DFT results

Formula & Space group & Case & Theory & Workfunction [eV] \\
\hline
Fe$_6$Ge$_4$Li & R$\bar{3}$m, no. 166 & (10$\bar{1}$1) surface & r2SCAN & 4.18 \\